When Cd2SSe in I41/amd (+1.5% biaxial strain in the (001) plane) is calculated with CHGNet 0.3.0 (machine-learned potential) (remark: without LO-TO splitting), the top zone-centre optical mode is 166 cm^-1.